orthorhombic YAu₄Si₂ [Cmmm] | r²SCAN | L* value 78 | CIE a* 0.00 | CIELAB b* (+ yellow, − blue) 3 | chroma C* 3
tetragonal CaCu₆Sn₂ [P4/mmm] | r²SCAN | L* value 82 | CIE a* -2 | CIELAB b* (+ yellow, − blue) 5 | chroma C* 6
tetragonal Sr₂IrAu₃Ge₄ [P4̄m2] | r²SCAN | L* value 77 | CIE a* 5 | CIELAB b* (+ yellow, − blue) 10 | chroma C* 11